Simulation summary

hybrid DFT (HSE06) run on La3CuSiSe7 (space group P63) finished: computed E_g^dir = 2.51 eV, computed SOC-corrected band gap = 2.18 eV
r²SCAN+rVV10 run on La6SbI8 (space group R-3), (0001) surface finished: γ_surf = 0.10 J m⁻²
DFT (r2SCAN) run on tetragonal Mg2CuAg (space group #123), neutral copper vacancy finished: vacancy-induced change in total magnetic moment = 0.00 Bohr magnetons
DFT (r2SCAN) run on hexagonal Y2Ge (space group #189), (10-10) facet (remark: on (10−10), next to Y) finished: r2SCAN E_act for N2_ads dissociation = 1.10 eV, final-state energy for N2 dissociation onto adjacent sites (r2SCAN) = -5.63 eV, r2SCAN transition-state energy for N2 dissociation = -2.569 eV
the study of adsorption in HSE06 (starting from r²SCAN's structures) run on orthorhombic Sr3Bi2O (space group #55), (010) facet, slab: large (remark: at this coverage) finished: DFT-HSE06 adsorption energy of atomic hydrogen = -0.57 eV
DFT (r2SCAN) run on monoclinic Co3AlSi5 (space group #15) finished: root-mean-square band velocity at E_F = 5.39 10⁵ m/s, ω_p,a = 4.99 eV, b-axis plasma energy ħω_p = 4.71 eV, ω_p,c = 4.98 eV
DFT (r2SCAN) run on orthorhombic ZrTa3B4 (space group #25), (001) facet (remark: on the Ta side of (001), O nearest to Ta, H to B) finished: r2SCAN E_act for H2O_ads dissociation = 0.13 eV, r2SCAN transition-state energy for H2O dissociation = -1.005 eV
DFT (r2SCAN) run on orthorhombic Ca2CuGe (space group #38) finished: theoretical density = 3.66 g/cm³, ΔE vs. competing phases = 112 meV atom⁻¹, cohesive energy of the solid = 3.42 eV per atom, N(E_F) = 0.50 per eV per atom